Simulation summary

- LiNbF6 (lithium hexafluoroniobate) [R-3]: r2SCAN+rVV10 calculated band gap 6.13 eV
- YRh3Si7 [R-3c]: r2SCAN meta-GGA calculated band gap 0.00 eV
- SrAgTiTaO6 [R3]: HSE06 hybrid DFT calculated band gap 3.33 eV
- corundum-type gallia: HSE06 hybrid DFT calculated band gap 4.63 eV [experiment: band gap 5.1 eV (α, corundum)]
- YScO3 (yttrium orthoscandate) [P63cm]: HSE06 hybrid DFT calculated band gap 4.87 eV [experiment: YScO3 (amorphous): band gap 6.0 eV (film)]
- Li2SrCdAs2 [P3m1]: G0W0 with spin-orbit coupling calculated band gap 1.08 eV
- Rh2ZnTe [Fm-3m]: r2SCAN+rVV10 calculated band gap 0.00 eV
- Mg6NiFeO8 [I4/mmm]: r2SCANh calculated band gap 2.22 eV